DFT results

## CH₃CH₂CH₂CH₂* on Al/Rh-terminated RhAl(110)
RPBE//rev-vdW-DF2 results
remark: the same calculation in rev-vdW-DF2 missed its lab check
formation energy w.r.t. CH₄(g) + H₂(g): 3.56 eV